- α-quartz SiO2(0001) with 9.7 geminal silanols per nm², etch step (*O)2SiF(OH) + HF(g) + NH3(g) → (*O)2SiF2 + H2O(g) + NH3(g) (HF replacing OH, with NH3 as the proton's relay), 1.44 nm² cell: transition-state theory on HSE06-D3(BJ)//r2SCAN+rVV10 with a CCSD(T) cluster correction (remark: r2SCAN+rVV10 missed its lab check on barriers; a higher saddle may lie on the way; a proton is already shared or passed in the adsorbed state; the products lie above the transition state; the saddle covers only a later part of the step; the saddle may be that of another motion; this method's largest rise lies between other states) log10 of the forward rate constant (s⁻¹) at 25 °C, starting from the adsorbed reactant 3.8, log10 of the forward rate constant (s⁻¹) at 250 °C, starting from the adsorbed reactant 8.4, log10 of the forward rate constant (s⁻¹) at 600 °C, starting from the adsorbed reactant 10.9